Computed values

compound, symmetry, theory, result
O8Si3Sn, C2, DFT-HSE06, mass density 2.763 g/cc; mean distance to the closest neighbouring atom 1.639 Å; a-axis lattice constant 7.278 Å; lattice parameter b 7.463 Å; c lattice constant 7.324 Å; conventional unit-cell parameter β 90.17 deg
In5S4Si, I4/m, PET-OMAD-S (machine-learned potential), frequency of the lowest Γ-point optical mode (negative values denote imaginary frequencies) 60.87 1/cm